[DFT (r2SCAN)] interstitial B at the (011) twin boundary in MnP-type NiSi, one solute atom per 0.66 nm² (remark: not checked against measurements): lowest segregation energy relative to an interstitial site in bulk NiSi (negative = favored) = -0.50 eV
[PBEsol at r2SCAN's lattice] m-HfO2, substitutional Si on the Hf site, charge 0, C1 symmetry, local vibrational mode: the highest of 2, mainly a stretch of O-Si (remark: its lab check passed, but had no case like this): mode frequency (harmonic) = 903 cm⁻¹